[HSE06 on r2SCAN geometries] InGaZnO4 in the amorphous phase, O atom (bonded to 2 In, 1 Ga and 1 Zn; 2.96 Å from the defect) at an O vacancy (charge +2; the missing O was bonded to 3 In and 1 Ga; nearest metals Ga at 2.2 Å, In at 2.2 Å, In at 2.3 Å, In at 2.6 Å and Ga at 3.4 Å) (remark: such values missed their lab check; a learned potential made the glass): NQCC C_Q for ¹⁷O = 1.33 MHz
[a collision-limit estimate on PBE0-D3(BJ)] gas-phase reaction Hf(NMe2)3(OH) → Hf(NMe2)2(OH) + NMe2 (remark: not checked against measurements): upper bound on log10(k∞/s⁻¹) at 200 °C = -21.3, upper bound on log10(k∞/s⁻¹) at 300 °C = -14.2, upper bound on log10(k∞/s⁻¹) at 400 °C = -9.2
[PBEsol on rescaled r2SCAN geometries (VASP)] Si (space group Fd-3m), interstitial Ni at the extrinsic stacking fault on (111), charge 0 (remark: not checked against measurements): segregation energy at the most favorable site in or next to the fault (negative if bound) = -0.369 eV
[ωB97M-V/SMD//B3LYP-D4 with 12 explicit outer waters plus a DLPNO-CCSD(T) correction found without them] aqueous-phase ligand substitution [Cd(H2O)7]²⁺ + HO2⁻ → [Cd(HO2)(H2O)5]⁺ + 2 H2O, ligand, in any protonation state: peroxide (remark: the same calculation in ωB97M-V/SMD missed its lab check; the method's mean absolute error on like measurements is 2.3 log units): common logarithm of the equilibrium binding constant at 25 °C = 5.3
[RPBE + dilute-defect thermodynamics] zirconium monosilicide (space group Cmcm), silicon self-interstitial (Si(i)) (remark: not checked against measurements): low-temperature effective formation energy at exact stoichiometry = 4.32 eV
[HSE06 on r2SCAN geometries] amorphous In2O3, In atom (bonded to 6 O; 3.85 Å from the defect) at an O vacancy holding one H (charge -1; as H on metal; the missing O was bonded to 3 In; nearest metals In at 1.4 Å, In at 1.9 Å, In at 2.3 Å, In at 3.1 Å and In at 3.8 Å) (remark: such values missed their lab check, which had only other elements; a learned potential made the glass; metals trap two of the electrons, and in HSE06 such forms are almost never as stable as charge +1): nuclear quadrupole interaction constant C_Q(¹¹⁵In) = -304 MHz
[ωB97X-D3(BJ)] gaseous SiH2FBr⁻, doublet, anion of: bromofluorosilane: H–Si–H angle = 109 degrees
[HSE06 ΔSCF] Al2O3/4H-SiC(0001) stack, mean line of the regular Si atoms inside the 4H-SiC in a stack (remark: one small model of the interface): silicon 2p photoelectron binding energy E_b below the 4H-SiC valence-band top, calibrated to one experimental reference line = 99.23 eV
[r²SCAN] Ni2Al3 (space group P-3m1), ruthenium-for-nickel substitution (RuNi): defect relaxation volume (180-site supercell) = 6.3 Å^3, d_min(defect–Al) = 2.45 Å, Bader charge of the Ru defect atom = -4.14 e
[ωB97M-V//ωB97X-D3(BJ)] gaseous ScH(NHMe), name: hydrido(methylamido)scandium (remark: not checked against measurements): adiabatic electron affinity EA_ad = 0.62 eV
[r²SCAN] amorphous In-Ga-Zn oxide (In:Ga:Zn = 3:1:2), In atom (bonded to 5 O; 3.66 Å from the defect) at an O vacancy holding one H (charge -1; as H on metal; the missing O was bonded to 2 In and 1 Ga; nearest metals In at 2.0 Å, In at 2.3 Å, Ga at 2.4 Å, Ga at 3.0 Å and Zn at 3.5 Å) (remark: not checked against measurements; a learned potential made the glass; metals trap two of the electrons, and in HSE06 such forms are almost never as stable as charge +1; without the cell's charged background, about 0.2 eV higher per unit of positive charge; with the core hole its sign may differ): In 1s BE shift (initial state only) vs. mean In BE of the defect-free film = 0.16 eV, In 1s binding energy shift in the initial-state approximation, relative to the same atom without the defect = -0.02 eV
[r2SCAN+rVV10] SiOCN glass (H atomic fraction 11%, model stoichiometry Si40O40N18C10H14), reaction Si-C + HF → Si-F + H-C of one molecule with one Si-C bond, at a single typical bond 1.88 Å long, where the attacked Si has 2 Si–O, 1 Si–N and 1 Si–C bonds and the leaving C has 2 C–H and 2 C–Si bonds, the reacting one at 106°, 106° and 129° to the others (remark: this method missed its lab check on reaction energies; the glass is a bond-switching model): ΔG_rxn (25 °C, each gas at 1 bar) = 0.11 eV, ΔG_rxn (400 °C, each gas at 1 bar) = 0.70 eV, ΔG_rxn (900 °C, each gas at 1 bar) = 1.47 eV